First-principles data

Within r2SCAN+rVV10 with HSE06 band edges, a film of PdCoO2(0001) (R-3m) on InGaZnO4(11-20) (R3m) (remark: this method failed a lab check: a barrier's change between two metals on one substrate) is found to have an E_c − E_F at the interface of 0.279 eV and an E_F − E_v at the interface of 2.71 eV.
the junction between InSb and InxGa1−xSb (x = 0.5), strained to InSb (001) was studied in HSE06 with spin–orbit coupling (remark: a layer has next to no gap), where its barrier height for electrons going from InSb to In0.5Ga0.5Sb equals -0.0913 eV, its barrier height for holes going from InSb to In0.5Ga0.5Sb equals -0.141 eV, its calculated band gap of InSb equals 0.0771 eV and its calculated band gap of In0.5Ga0.5Sb equals -0.155 eV.
Fm-3m ZrN(100) on Pmc21 AlGaN2(010) [wurtzite (10-10)] was studied in r2SCAN+rVV10, where its shortest distance across the interface equals 2.23 Å and its dipole-induced potential shift at the interface equals -2.11 eV.
Within a dielectric-dependent hybrid with spin–orbit coupling, the junction between β-(AlxGa1−x)2O3 (x = 0.625) and β-AlInxGa1−xO3 (x = 0.5), strained to β-Al0.75Ga1.25O3 (010) (remark: this method failed a lab check: barrier for holes) is found to have a barrier height for holes going from β-Al1.25Ga0.75O3 to β-AlIn0.5Ga0.5O3 of 0.0270 eV.
Within r2SCAN+rVV10 with HSE06 band edges, Pmn21 AgCu2PS4(110) on F-43m ScPdSb(100) is found to have a barrier height for holes going from AgCu2PS4 to ScPdSb of -1.61 eV and a barrier height for electrons going from ScPdSb to AgCu2PS4 of 0.484 eV.
CuNbO3(110) (C2/m)/KBr(100) (Fm-3m) was studied in r2SCAN+rVV10 with HSE06 band edges, where its barrier height for holes going from CuNbO3 to KBr equals 1.15 eV and its barrier height for electrons going from KBr to CuNbO3 equals -2.12 eV.
the SrAg5(10-10) (P6/mmm)/InBr(010) (Cmcm) interface was studied in r2SCAN+rVV10 (remark: this method failed a lab check: work of separation), where its ideal work of separation (W_sep) equals 0.764 J/m2.
Within r2SCAN+rVV10, the MnGa(001) (P4/mmm)/RbCaF3(100) (Pm-3m) interface is found to have a shortest distance across the interface of 2.03 Å.
the NbSi2(0001) (P6_222)/CaO2H2(0001) (P-3m1) interface was studied in r2SCAN+rVV10 (remark: this method failed a lab check: work of separation), where its ideal work of separation (W_sep) equals 0.511 J/m2.
GeS(100) (Pnma)/Sr3GaN3(10-11) (P6_3/m) was studied in r2SCAN+rVV10 with HSE06 band edges, where its barrier height for holes going from GeS to Sr3GaN3 equals 0.429 eV and its barrier height for electrons going from Sr3GaN3 to GeS equals 0.696 eV.
Within r2SCAN+rVV10, Ibam V6Si5(010) on Pnma Ca2Ge(001) (remark: this method failed a lab check: work of separation) is found to have an ideal work of separation (W_sep) of 2.13 J/m2.
Within r2SCAN+rVV10, the WB2(0001) (P6_3/mmc)/YSF(0001) (P6_3/mmc) interface is found to have a shortest distance across the interface of 2.04 Å and a dipole-induced potential shift at the interface of 0.230 eV.
Within r2SCAN+rVV10, the BeTe(110) (F-43m)/SrHfO3(010) (Pnma) interface, coincidence cell 3 is found to have an ideal work of separation (W_sep) of 1.15 J/m2, a shortest distance across the interface of 1.51 Å and a dipole-induced potential shift at the interface of 2.25 eV.
Within r2SCAN+rVV10, the YSi2(103) (I4_1/amd)/AgGaSe2(101) (I-42d) interface is found to have a shortest distance across the interface of 2.37 Å and a dipole-induced potential shift at the interface of -0.469 eV.
the Au(110) (Fm-3m)/ZrOS(110) (P2_13) interface was studied in r2SCAN+rVV10 (remark: this method failed a lab check: work of separation), where its ideal work of separation (W_sep) equals 1.09 J/m2.
P21/c Ba2Bi2O5(100) on P63mc ZnS(10-10) [4H polytype] was studied in r2SCAN+rVV10, where its ideal work of separation (W_sep) equals 0.528 J/m2, its shortest distance across the interface equals 1.87 Å and its dipole-induced potential shift at the interface equals -0.984 eV.